First-principles data

B2 CoAl (Pm-3m) | DFT (PBEsol) | DOS within ~0.2 eV of E$_F$ 0.409 states/eV per atom | ⟨v$_F$⟩ 2.930 10⁵ m/s